Computed values

Within PBE, NbMoCN in P3m1 (+0.5% uniaxial strain along [0001]) is found to have a density of states within about 0.2 eV of the Fermi energy of 0.375 states/eV per atom and a mean Fermi velocity ⟨v_F⟩ of 3.243 10⁵ m/s.